Hf2Zr2S5Te3 (Pm), 2D sheet, N = 2 layers | rev-vdW-DF2 (remark: doubtful) | work function Φ: 5.20 eV
ordered ScTe0.5S0.5 (R3m), (11-20) face, slab thickness = 5.6 Å | v2-sregTM | work function Φ: 3.62 eV
Nb5Pd4Au (P4/mmm), (1 1 0) face, slab thickness = 7.9 Å | hybrid DFT (HSE06) | work function Φ: 4.15 eV
Ta8Cr (I4/mmm), (1 1 0) face, slab thickness = 6.9 Å | vdW-DF3-opt2 | work function Φ: 5.00 eV
TbPd2Sn, thin (110)-oriented layer, thickness of about 10 Å, with substitution of the outermost Sn by Pb | DFT-PBEsol | work function Φ: 3.36 eV
ordered SnS1.5Se0.5, iodine on the selenium site (ISe) in a sheet, on 1 of 6 sublattice sites | DFT-PBEsol (remark: doubtful) | work function Φ: 5.07 eV
La3GaSi (P2_1/m), (0 1 0) face, slab thickness = 9.7 Å | DFT-PBEsol | work function Φ: 3.16 eV
WPt3 (Pmmn), (0 0 1) face, slab thickness = 9.7 Å | MS-B86bl | work function Φ: 5.21 eV
Sc4HfN4 (R-3m), (10-11) surface, 8.2 Å film | HSE03 | work function Φ: 3.48 eV
TaRh2Al, (110) film, about 10 Å thick | DFT-PBEsol | work function Φ: 4.71 eV
ZrNiGe (Pnma), (0 0 1) face, slab thickness = 14.6 Å | DFT (r2SCAN) | work function Φ: 3.43 eV
FeBi2 (I4/mcm), (101) surface, 8.7 Å film | HSE12 | work function Φ: 4.03 eV